Crystal  Symmetry  Case  Theory  Remark  Result
tetragonal YRh₂GaSi  #129  Hf at the Y position, 1 out of 8  DFT (PBEsol)  -  electronic density of states near the Fermi level (within about 0.4 eV) 0.459 states/eV per atom
tetragonal EuRhAl₄Si₂  #123  Ir at the Rh position, 1 out of 4  HSE06 hybrid DFT  -  electronic density of states near the Fermi level (within about 0.4 eV) 0.199 states/eV per atom; spin polarisation in the vicinity of the Fermi level 5.75 %; total magnetization of the cell 27.71 μB; largest single-site spin moment (m_max) 6.919 μB
tetragonal PtAu₂Zn  #99  Hg at the Zn position, 1 out of 8  r2SCAN meta-GGA  -  electronic density of states near the Fermi level (within about 0.4 eV) 0.292 states/eV per atom
VMoRu  P4/nmm  -  HSE06 hybrid DFT  -  electronic density of states near the Fermi level (within about 0.4 eV) 0.481 states/eV per atom
TiNbMnRu  P4mm  V substituting for Mn, 1 in 8  r2SCAN meta-GGA  -  electronic density of states near the Fermi level (within about 0.4 eV) 0.435 states/eV per atom
Y6P5As  C2/m  -  HSE12s  -  electronic density of states near the Fermi level (within about 0.4 eV) 0.057 states/eV per atom
Cr  Im-3m  Pd substituting for Cr, 1 in 32  DFT (PBEsol)  doubtful  electronic density of states near the Fermi level (within about 0.4 eV) 0.768 states/eV per atom; spin polarisation in the vicinity of the Fermi level 4.45 %; total magnetization of the cell 1.481 μB; largest single-site spin moment (m_max) 0.526 μB
tetragonal FePt₁₂In₃  #123  neutral antisite In on the Pt sublattice (site 5 of 5), 32-atom supercell  r2SCAN meta-GGA  -  electronic density of states near the Fermi level (within about 0.4 eV) 0.494 states/eV per atom; spin polarisation in the vicinity of the Fermi level 2.75 %; total magnetization of the cell 10.07 μB; largest single-site spin moment (m_max) 3.640 μB
hexagonal Mg₂NiAl₃  #194  Ca at the Mg position, doped with 25% calcium  DFT-LDA  -  electronic density of states near the Fermi level (within about 0.4 eV) 0.371 states/eV per atom
rhombohedral Al₈C₃N₄  #166  Sn at the Al position (next to 1 C and 3 N), 1 out of 24  r2SCAN meta-GGA  -  electronic density of states near the Fermi level (within about 0.4 eV) 0.041 states/eV per atom
KY2MnO5  Immm  -  r²SCAN-L  -  electronic density of states near the Fermi level (within about 0.4 eV) 0.174 states/eV per atom; spin polarisation in the vicinity of the Fermi level 99.89 %; largest single-site spin moment (m_max) 3.610 μB
Ba4AsSe2  P21/m  neutral Se-on-As antisite, 28-atom cell  HSE06 hybrid DFT  -  electronic density of states near the Fermi level (within about 0.4 eV) 0.528 states/eV per atom